First-principles data

compound; space group; case; method; theoretical widest gap near the Fermi level [eV]; theoretical gap between filled and empty levels [eV]
In₂Ga₂P₃As; R3m; Ge substituting for P (site 1 of 3), 8.33% Ge substitution; r2SCAN+rVV10; 0.331; 0.000
HfZr₂TiO₈; Cmmm; La substituting for Zr, 25% La substitution; PBEsol; 2.485; 0.000